First-principles data

ordered Sc0.4Al0.6N in Imm2, neutral vacant N site (next to 3 Al and 1 Sc), 50-site supercell, all Δμ = 0 relative to the elemental phases
functional: SevenNet-0 (machine-learned potential)
defect formation energy: 4.08 eV

W2Mo3AlN6 in P3m1, neutral vacant W site (site 1 of 2), 48-site supercell, all Δμ = 0 relative to the elemental phases
functional: PET-MAD-S 1.6 (machine-learned potential)
defect formation energy: 0.29 eV

YZrMo4 in F-43m, neutral vacant Mo site, 24-site supercell, all Δμ = 0 relative to the elemental phases
functional: PBEsol
defect formation energy: 3.13 eV

Nb5Ru3 in P4/mmm, neutral Nb-on-Ru antisite (site 1 of 2), 32-atom supercell, Ru-rich conditions
functional: SevenNet-0 (machine-learned potential)
defect formation energy: 0.72 eV

Rb3PtH5 in P4/mbm, neutral vacant Rb site (8-fold site), 36-site supercell, all Δμ = 0 relative to the elemental phases
functional: PET-OMat-S (machine-learned potential)
defect formation energy: 1.54 eV

Fe3Co2Ni7 in Amm2, neutral C interstitial, 24-site supercell, all Δμ = 0 relative to the elemental phases
functional: PET-OMat-S (machine-learned potential)
defect formation energy: 0.65 eV

In2GaSe3 in C2/m, neutral In vacancy (next to 1 In and 3 Se), 36-atom cell, from the pure elements
functional: HSE06+D3(BJ)
remark: doubtful: it includes the strain energy of another functional's geometry
defect formation energy: 3.65 eV

Zr4Ru5Ga in P4/mmm, neutral Zr-on-Ru antisite (site 1 of 3), 40-atom cell, from the pure elements
functional: SG4
remark: doubtful: it includes the strain energy of another functional's geometry
defect formation energy: 2.49 eV

PtPdS4 in P21/c, neutral vacant S site (next to 2 Pt and 1 S), 24-site supercell, all Δμ = 0 relative to the elemental phases
functional: optB88-vdW
remark: doubtful: it includes the strain energy of another functional's geometry
defect formation energy: 2.74 eV

Sr2RuCoSi2 in P-4m2, neutral Si-on-Co antisite, 24-atom cell, from the pure elements
functional: OFR2
remark: doubtful: it includes the strain energy of another functional's geometry
defect formation energy: 1.28 eV

TaNbW4Mo2 in P-4m2, neutral vacant Ta site, 32-site supercell, all Δμ = 0 relative to the elemental phases
functional: r2SCAN
defect formation energy: 4.63 eV

Sr2GaAl7 in P-4m2, neutral Al-on-Ga antisite, 40-atom cell, from the pure elements
functional: PBEsol
defect formation energy: 0.23 eV

NaBeP in P63/mmc, neutral P-on-Be antisite, 54-site supercell, all Δμ = 0 relative to the elemental phases
functional: LDA
remark: doubtful: it includes the strain energy of another functional's geometry
defect formation energy: 1.73 eV

Cu9ZnGa2 in P4/mmm, neutral vacant Zn site, 48-site supercell, all Δμ = 0 relative to the elemental phases
functional: r2SCAN
defect formation energy: 1.41 eV

Ba9In4N in P-1, neutral Ba-on-In antisite, 28-site supercell, all Δμ = 0 relative to the elemental phases
functional: r2SCAN
defect formation energy: 1.28 eV

Mg3RhAg2 in P-3m1, neutral Mg-on-Rh antisite, 48-site supercell, all Δμ = 0 relative to the elemental phases
functional: HSE06
remark: doubtful: it includes the strain energy of another functional's geometry
defect formation energy: 1.66 eV

CsKS in P4/nmm, neutral O interstitial, 24-site supercell, all Δμ = 0 relative to the elemental phases
functional: PBEsol+D3(BJ)
remark: doubtful: it includes the strain energy of another functional's geometry
defect formation energy: -1.66 eV

PbSnSe2 in P-1, neutral vacant Se site (next to 4 Pb and 2 Sn), 32-site supercell, all Δμ = 0 relative to the elemental phases
functional: HSE06
remark: doubtful
defect formation energy: 2.36 eV

ZrTi5C6 in P4/mmm, neutral vacant Zr site, 48-site supercell, all Δμ = 0 relative to the elemental phases
functional: HSE06
remark: doubtful: it includes the strain energy of another functional's geometry
defect formation energy: 9.91 eV

InAlPSb in P3m1, neutral Sb-on-In antisite, 36-site supercell, all Δμ = 0 relative to the elemental phases
functional: PET-OMat-S (machine-learned potential)
defect formation energy: 1.05 eV

Sc4PSe2S in P2/m, neutral S interstitial, 32-atom cell, from the pure elements
functional: MACE-MPA-0 (machine-learned potential)
defect formation energy: 2.15 eV

Pd5In6 in C2/m, neutral vacant Pd site (site 2 of 3), 33-atom supercell, Pd-rich conditions
functional: r2SCAN
defect formation energy: 1.10 eV

MgHfRh4Zn2 in P4/mmm, neutral Rh-on-Mg antisite, 32-site supercell, all Δμ = 0 relative to the elemental phases
functional: vdW-DF3-opt2
remark: doubtful: it includes the strain energy of another functional's geometry
defect formation energy: 1.86 eV

LaIr2GaGe in P4/nmm, neutral Ga interstitial, 30-site supercell, all Δμ = 0 relative to the elemental phases
functional: PET-OMAD-S (machine-learned potential)
defect formation energy: 1.94 eV